Computed values

Ba2Sr6Au (Fm-3m); PBEsol; lowest optical-branch frequency at the BZ center (negative for an imaginary mode) 32.75 cm-1
HfI4 (P-1), neutral H interstitial, 30-atom cell; MS0; net spin magnetisation per cell 1 μB; maximum atom-resolved spin moment 0.286 μB
Sc4InGa3N8 (P3m1), neutral N vacancy (site 7 of 8), 48-atom cell; r2SCAN; average displacement of first-nearest-neighbor atoms away from the defect site -0.022 angstrom; displacement d_max of the most displaced host atom 0.124 angstrom
VSiSb (P4/nmm, tetragonal), Mo-on-vanadium substitution (Mo_V), 1 in 8; PBEsol+DMFT; largest persistent d-electron local moment in the paramagnet 0.118 μB; maximum equal-time d-shell moment 1.835 μB
Ta2Cr2O11 (R-3m, rhombohedral); LDA+U (remark: doubtful); orientationally averaged effective hole mass (harmonic average) 2.061 m_e
Cd4ZnS4Te (Imm2); HSE06; mean atomic volume 26.0 Å³ per atom
NaAcFeH6 (P3m1), neutral Ac vacancy, 54-atom cell; DSH; calculated max. energy gap near E_F 4.449 eV; calculated E_gap (HOMO-LUMO) 4.449 eV; net spin magnetisation per cell 3 μB; maximum atom-resolved spin moment 1.043 μB
(010) Ca2ZrO4 surface (Pbam, orthorhombic), 4.9 Å film; rigid-ion Morse (force field); specific surface energy 1.45 J/m2
Ca6AuSb2 (P-62m, hexagonal); r2SCAN; mean atomic volume 30.4 Å³ per atom
Y6GeTe3Se2 (C2/m); SevenNet-0 (machine-learned potential); lowest optical-branch frequency at the BZ center (negative for an imaginary mode) 29.72 cm-1
Sc3GaCN (P-3m1), Cd substituting for Ga, 1 in 6; r2SCAN; DOS near E_F (about ±0.4 eV) 0.527 states/eV per atom
Ag2HgSnS2Se2 (C2, monoclinic); PET-MAD-S 1.6 (machine-learned potential); E_f -0.31 eV per atom
(100) PdZn3 surface (I4/mmm, tetragonal), 5.7 Å film; optB88-vdW; DOS near E_F (about ±0.2 eV) 0.343 states/eV per atom
ordered Ba2InTe1.5Se2.5 (P1, triclinic); PBEsol (remark: doubtful: the cell and its end members may not have kept one structure); ΔE_mix vs. P21/m Ba2InTe4 and P21/m Ba2InSe4 12.34 meV/atom
TaNbW2Co12 (Fmm2); r2SCAN (remark: doubtful); mean atomic volume 11.9 Å³ per atom
Ca2AuO2Br (R-3m, rhombohedral), neutral H interstitial (H_i), 24-atom cell; SCAN+rVV10; calculated max. energy gap near E_F 1.124 eV; calculated E_gap (HOMO-LUMO) 0.000 eV
Ti3Ir2Zn3 (P-62m), (10-10) surface, 18.1 Å film; PBEsol; work function 4.22 eV
Sn3Se4, Bi substituting for Sn (site 1 of 2) in a sheet, 1 in 12; LDA (remark: doubtful: it includes the strain energy of another functional's geometry); substitution energy E_sub 0.31 eV
AsTe (C2/m, monoclinic); r2SCAN+D3(BJ); mean atomic volume 26.6 Å³ per atom
PbSnSTe (Cm), (010) surface, 6.4 Å film; r2SCAN+rVV10; IP 4.57 eV
MgSc3S (Pm-3m, cubic); r2SCAN+rVV10; DOS near E_F (about ±0.4 eV) 0.734 states/eV per atom
TaNb2B4 (Immm, orthorhombic); SCAN; DOS near E_F (about ±0.4 eV) 0.283 states/eV per atom
Sr2MnCu3As4 (P-4m2, tetragonal); r2SCAN (remark: not the ground state); DOS near E_F (about ±0.4 eV) 0.208 states/eV per atom; spin polarization near the Fermi level 17.00 %; maximum atom-resolved spin moment 4.248 μB
Au3Ag3Ga (P63/m, hexagonal), Pb-on-Ga substitution (Pb_Ga), 1 in 4; PET-OMat-S (machine-learned potential); substitution energy E_sub 0.56 eV
In2SiS3 (P-1); LDA; calculated E_g (direct) 1.683 eV
(11-20) ScPt2Zn surface (P63/mmc, hexagonal), 10.6 Å film; PBEsol; work function 4.50 eV
CoNi2Zn (I4/mmm); r2SCAN; DOS near E_F (about ±0.4 eV) 0.751 states/eV per atom; spin polarization near the Fermi level -62.23 %; maximum atom-resolved spin moment 1.987 μB
(10-10) FePt3 surface (P63/mmc, hexagonal), 9.5 Å film; r2SCAN; work function 5.32 eV
(100) VMo8 surface (I4/mmm, tetragonal), 9.3 Å film; AM05; work function 3.54 eV
Ti2Fe3Pt4 (C2/m), (001) surface, 7.7 Å film; BEEF-vdW; DOS near E_F (about ±0.2 eV) 0.942 states/eV per atom; spin polarization near the Fermi level -34.83 %; maximum atom-resolved spin moment 2.949 μB
W4SnS10 (Cm, monoclinic); rVV10; E_f -0.69 eV per atom
RhPd7 (Fm-3m, cubic), Pt-on-Rh substitution (Pt_Rh), 1 in 4; PBEsol; unit cell dimension a 7.735 angstrom; average distance from the impurity site to the 12 nearest atoms 2.750 angstrom; relative variation of the volume per atom 0.310 %